Calculated properties

1. InMn2Pd4Sb in R-3m: r2SCAN ρ 9.78 g cm⁻³, energy above the lowest-energy combination of other phases 22 meV/atom, atomization energy per atom 3.99 eV per atom, DOS at the Fermi level 0.37 per eV per atom
2. O12SnV4 in C2: r2SCAN+rVV10 ρ 3.49 g cm⁻³, energy above the lowest-energy combination of other phases 57 meV/atom, atomization energy per atom 5.73 eV per atom
3. CdClO3V in Pnma: r2SCAN+rVV10 ρ 4.25 g cm⁻³, energy above the lowest-energy combination of other phases 15 meV/atom, atomization energy per atom 4.79 eV per atom
4. BiMnGaO5 in Pbam: r2SCAN+U ρ 7.45 g cm⁻³, energy above the lowest-energy combination of other phases -6 meV/atom
5. TlPb3Se4 in Cmmm: r2SCAN+rVV10 ρ 8.32 g cm⁻³, energy above the lowest-energy combination of other phases 25 meV/atom, atomization energy per atom 3.38 eV per atom, DOS at the Fermi level 0.39 per eV per atom
6. MgNSc3 in Pm-3m: r2SCAN ρ 3.13 g cm⁻³, energy above the lowest-energy combination of other phases -4 meV/atom, atomization energy per atom 4.61 eV per atom, DOS at the Fermi level 0.77 per eV per atom
7. tetragonal silicon disulfide: r2SCAN ρ 2.28 g cm⁻³, energy above the lowest-energy combination of other phases 22 meV/atom, atomization energy per atom 4.26 eV per atom; vs measured: SiS2 (Ibam): cohesive energy 4.21 eV per atom (heats of formation); SiS2 (orthorhombic, Ibam): density 2.02 g/cm³
8. As4SiSr4 in P-43n: r2SCAN+rVV10 ρ 4.39 g cm⁻³, energy above the lowest-energy combination of other phases -51 meV/atom, atomization energy per atom 4.00 eV per atom
9. O4S3Y4 in Amm2: r2SCAN+rVV10 ρ 4.66 g cm⁻³, energy above the lowest-energy combination of other phases 24 meV/atom, atomization energy per atom 6.67 eV per atom
10. HgCdBe2S4 in I-42m: r2SCAN+rVV10 ρ 4.97 g cm⁻³, energy above the lowest-energy combination of other phases 93 meV/atom, atomization energy per atom 3.55 eV per atom
11. ordered Zr0.5Ti0.5As in P6_3mc: r2SCAN ρ 6.35 g cm⁻³, energy above the lowest-energy combination of other phases 9 meV/atom, atomization energy per atom 5.22 eV per atom, DOS at the Fermi level 0.41 per eV per atom
12. C3Sn2Ti5 in R-3m: r2SCAN ρ 6.12 g cm⁻³, energy above the lowest-energy combination of other phases 0 meV/atom, atomization energy per atom 6.13 eV per atom, DOS at the Fermi level 0.33 per eV per atom
13. MnNa2O8S2 in C2/c: r2SCAN+U ρ 3.07 g cm⁻³, energy above the lowest-energy combination of other phases 1 meV/atom
14. CsIn5S8 in C2/m: r2SCAN ρ 4.68 g cm⁻³, energy above the lowest-energy combination of other phases 1 meV/atom, atomization energy per atom 3.49 eV per atom
15. LiInGeO4 in Pnma: r2SCAN ρ 5.25 g cm⁻³, energy above the lowest-energy combination of other phases -10 meV/atom, atomization energy per atom 4.72 eV per atom
16. Mn2O5Sr2 in Pbam: r2SCAN+U ρ 5.35 g cm⁻³, energy above the lowest-energy combination of other phases -20 meV/atom
17. Bi2O3 in P-421c: r2SCAN+rVV10 ρ 9.25 g cm⁻³, energy above the lowest-energy combination of other phases 13 meV/atom, atomization energy per atom 4.06 eV per atom; vs measured: density 9.14 g/cm³ (β, tetragonal); Bi2O3 (P21/c): cohesive energy 3.61 eV per atom (heats of formation)
18. Ag3Sc4Zn in P4/mmm: r2SCAN ρ 6.04 g cm⁻³, energy above the lowest-energy combination of other phases -1 meV/atom, DOS at the Fermi level 0.65 per eV per atom
19. AuInTi6 in Pm-3: PBEsol ρ 7.48 g cm⁻³, energy above the lowest-energy combination of other phases 0 meV/atom, DOS at the Fermi level 1.07 per eV per atom
20. In2SSc2 in R-3m: r2SCAN ρ 5.17 g cm⁻³, energy above the lowest-energy combination of other phases 103 meV/atom, atomization energy per atom 4.19 eV per atom, DOS at the Fermi level 0.56 per eV per atom
21. AgMg2GaS4 in I-42m: r2SCAN ρ 3.33 g cm⁻³, energy above the lowest-energy combination of other phases 12 meV/atom, atomization energy per atom 3.76 eV per atom
22. BS3Tl3 in P2_1/m: r2SCAN+rVV10 ρ 6.92 g cm⁻³, energy above the lowest-energy combination of other phases -13 meV/atom, atomization energy per atom 3.74 eV per atom
23. Ca2O8Zr3 in C2/m: r2SCAN ρ 4.30 g cm⁻³, energy above the lowest-energy combination of other phases 59 meV/atom, atomization energy per atom 6.95 eV per atom
24. TlBa2FeO5 in Ima2: r2SCAN+U ρ 6.81 g cm⁻³, energy above the lowest-energy combination of other phases -4 meV/atom